DFT results

With DFT (PBEsol), we obtain for Al2CuPt2MnTi2 [P-4m2, No. 115] an atomic volume of 14 Å^3/atom.
Calculations on pyrite-type GeN2 (-0.5% biaxial strain in the (001) plane) with PET-OMAD-S (machine-learned potential) yield an atomic volume of 8 Å^3/atom.
With DFT (PBEsol), we obtain for Sc5Fe4Cu [P4/mmm] an atomic volume of 15 Å^3/atom.
With DFT (PBEsol), we obtain for ordered Ga0.2In0.8As0.4Sb0.6 [I-4m2, No. 119] (+3% uniaxial strain along [100]) an atomic volume of 31 Å^3/atom.
Calculations on ordered Mg0.4Cd0.4Hg0.2Te [Cm, No. 8] with r2SCAN meta-GGA yield an atomic volume of 35 Å^3/atom.
With r²SCAN+rVV10, we obtain for In2Pd5 [Cccm, No. 66] an atomic volume of 16 Å^3/atom.
Calculations on AlOsRuZr [F-43m, No. 216] with HSE06 hybrid DFT yield an atomic volume of 15 Å^3/atom.
With r²SCAN+D3(BJ), we obtain for C18H12Br4 [P-1] (at 8 GPa) an atomic volume of 9 Å^3/atom.